Within PBEsol+U, orthorhombic yttrium niobate (Cmmm, No. 65) is found to have a CBM effective mass of 0.87 m_e.
half-Heusler MgNiBi was studied in DFT (PBEsol), where its mean atomic volume equals 19.6 Å3/atom.
Within DFT (PBE), HfZrN2 (C2/m) (C2/m order with 58% unlike pairs) is found to have an a-axis lattice constant of 10.70 Å, a cell parameter along the b axis of 3.227 Å, a lattice constant c of 11.21 Å, a ρ$_{calc}$ of 10.39 g cm⁻³ and a mean nearest-neighbor separation of 2.266 Å.
Within rev-vdW-DF2, GeSi2C2 (R3m) (at 1.5 GPa) is found to have an average DOS within approximately ±0.2 eV of the Fermi level of 0.218 states/eV per atom.
Within HSE06 hybrid DFT, orthorhombic Ba$_3$SnTi$_2$O$_9$ (Amm2, No. 38) (remark: doubtful: the step to a band edge, which was taken from another method's bands, may not hold here) is found to have a theoretical energy band gap of 3.79 eV.
Within SevenNet-l3i5 (machine-learned potential), CsCl-type ruthenium monosilicide is found to have a bulk modulus B of 278 GPa.
WMoSeSTe2 (P3m1) (+1.6% uniaxial strain along [11-20]) was studied in HSE06 hybrid DFT, where its theoretical lowest direct band-gap energy E$_{dir}$ equals 1.237 eV.
Within EAM (force field), beta-MgPd$_3$ (Pm$\bar{3}$m, No. 221) is found to have a polycrystalline P-wave velocity of 4.359 km s⁻¹, an isotropic aggregate V$_S$ of 1.825 km s⁻¹ and a Debye temperature from elastic constants of 243.9 K.